At the r²SCAN-D4//ωB97X-D3(BJ) level, the gas-phase dissociative electron attachment e⁻ + AlMe2(GeH3) → AlMe2⁻ + GeH3 (remark: not checked against measurements) shows a thermochemical threshold E_th(0 K) of 2.11 eV.
According to transition-state theory on ωB97M-V//r²SCAN+rVV10, the reaction C3H9Si* + H2O → C3H10OSi + H* at a full inhibitor layer of (dimethylamino)trimethylsilane (bound by SiMe3(NMe2) + H* → SiC3H9* + C2H7N; 3.9 per nm²) on OH-terminated amorphous Ta2O5 (4.7 OH nm⁻²) (1.27 nm² periodic slab, gas held at 10 Pa) (remark: r2SCAN+rVV10 missed its lab check on layers' densities and losses; a higher saddle may lie on the way; one patch of a glass that a learned potential made; the slab has a lower form; with estimated vibrations) has a log10(k/s⁻¹) from the adsorbed state at 250 °C of -4.0.